Simulation summary

With HSE06, we obtain for the (010) face of CdGePAs [Cc] (thickness t = 8.2 Å) a surface energy of 0.61 J/m2.